[r2SCAN+rVV10//rev-vdW-DF2] the reaction MoBr4* + Si* → MoBr3* + SiBr* on Si-terminated Mo3Si(110) precovered with 17.7 Si per nm², 1.35 nm² cell (remark: this method puts whole depositions too far uphill; the surface itself rearranges; an adsorbed state may be short-lived; the search may have missed a lower arrangement of the layer): reaction energy relative to isolated adsorbed species, without coadsorbate interactions = -1.66 eV
[r²SCAN] amorphous InGaZnO_x (In/Ga/Zn molar ratio 2/1/2), Ga atom (bonded to 4 O; 3.44 Å from the defect) at interstitial H (charge -1; as H on metal; nearest metals Zn at 1.7 Å, Zn at 1.8 Å, In at 3.0 Å, Ga at 3.0 Å and In at 3.2 Å) (remark: such values missed their lab check; a learned potential made the glass; usually not the lowest form at this charge): ⁷¹Ga quadrupole coupling constant (C_Q) = 9.6 MHz, electric-field-gradient (EFG) asymmetry η = 0.68
[PBEsol on HSE06 geometries] β-SiC, substitutional silver on the silicon site, 3C polytype, charge -1, spin 1, about C3v symmetry, nucleus: Si with 4 C at 1.84 to 1.90 Å, 1.84 Å from the atom with the most spin, mean of 6 alike: Voronoi spin population of the atom = 0.018 electrons
[r2SCAN with half a core hole] amorphous InGaZnO_x (In/Ga/Zn molar ratio 1/4/1), hydroxyl's O at interstitial H (charge +1) (remark: such values missed their lab check; a learned potential made the glass; some sites include a lasting rearrangement of the glass): mean of 32 site-resolved O K-edge NEXAFS onsets (threshold of 0.25 Mb, spectra broadened by 1 eV and calibrated to the experimental peak of ZnO) = 533.95 eV, lower end of the range of oxygen K-edge onsets across 32 sites (defined at 0.25 Mb, 1 eV spectral broadening, energy axis calibrated with the measured ZnO peak) = 532.93 eV, max E_onset of the O K edge (32 sites, σ_abs = 0.25 Mb, broadening 1 eV, aligned to exp. ZnO peak) = 534.59 eV, site-to-site variation in the oxygen K-edge onset (1σ, 32 sites) = 0.38 eV, 7-site average of the K-shell photoabsorption threshold Eth of O in 2-fold Ga coordination (0.25 Mb crossing, 1 eV smearing, calibrated to the experimental ZnO peak position) = 534.21 eV, site-averaged oxygen K-edge X-ray absorption onset for the 6 atoms bound to 1 gallium and 1 zinc (taken at 0.25 Mb after 1 eV broadening and calibration to the experimental peak of ZnO) = 534.10 eV